Calculated properties

[DFT-PBE] Zn2SeTe [P3m1], +1.5% biaxial strain in the (11-20) plane, other dimensions held: mean nearest-neighbour distance = 2.561 Å, shortest Te–neighbor distance in the first coordination shell = 2.648 Å, longest Te–neighbour distance in the first coordination sphere = 2.711 Å
[DFT-PBE] AgI (silver iodide) [F-43m]: calculated E_gap = 1.34 eV [lab value: band gap = 2.8 eV (zincblende)]
[DFT-PBE] KBiTi2O6 (potassium bismuth titanium oxide) [P4/mmm]: E_f = -2.40 eV/atom
[WC] Sr2TiSnO6 (strontium titanium tin oxide) [I4/m] (remark: doubtful: it includes the strain energy of another functional's geometry): E_f = -2.87 eV/atom